Computed values

At the r2SCAN+rVV10 level, a Mo atom (in MoO2; bonded to 2 O, and to 3 O of the surface) of the adsorbed product of the step O-H* + O-MoO2Cl* → (O)2MoO2* + HCl (earlier: MoO2Cl2 binds at O-H and loses Cl as HCl) on surface-hydroxylated m-HfO₂(001) (7.6 OH_br/nm²) (coverage 0.95 per nm²) (remark: the product may have lower forms) shows a shortest Mo–O bond of 1.68 Å, a longest Mo-O bond distance of 1.79 Å, a shortest adsorbate–surface Mo–O distance of 1.92 Å, a longest Mo–O bond length to the surface of 2.00 Å and a perpendicular height above the outermost heavy atom of the adsorbate-free substrate of 0.7 Å.